Crystal; Space group; Case; Theory; Remark; Smallest-magnitude principal value of the ³¹P hyperfine tensor [MHz]; Intermediate-magnitude principal value of the ³¹P hyperfine tensor [MHz]; Strongest principal phosphorus-31 hyperfine coupling [MHz]
α-quartz SiO2; P3221; N on O's site next to P on Si's site, charge -1, spin 1/2, about C1 symmetry, nucleus: P with 1 N at 1.56 Å and 3 O at 1.65 to 1.79 Å, part of the defect and with the most spin; HSE06; "this charge is never the stable one; the isotropic part lacks core polarization"; 2678; 2712; 3109